## Zr$_2$Ni$_7$ [C2/m, No. 12], (001)-oriented surface, no spin
r2SCAN meta-GGA results
surface energy: 2.4 J/m2

## Mo2NiB2 [Immm], (121) surface, no spin
r2SCAN meta-GGA results
surface energy: 3.2 J/m2

## Sr$_3$Au$_4$Al$_4$ [I-43m, No. 217], (110)-oriented surface
r2SCAN meta-GGA results
remark: perhaps lowered by a distortion
surface energy: 0.9 J/m2

## KNaBi$_2$Ti$_4$O$_{12}$ [Amm2, No. 38], (011)-oriented surface
r2SCAN meta-GGA results
surface energy: 0.9 J/m2

## Zr$_2$Zn$_2$In [P4/mbm, No. 127], (210)-oriented surface
r2SCAN meta-GGA results
surface energy: 1.5 J/m2

## Lu2Mo4O15 [P21/c], (100) surface
r2SCAN meta-GGA results
remark: may be polar
surface energy: 0.8 J/m2

## InBr [Cmcm], (150) surface
r2SCAN+rVV10 results
surface energy: 0.3 J/m2

## WMoC2 [P-6m2], (20-23) surface
r2SCAN meta-GGA results
surface energy: 3.8 J/m2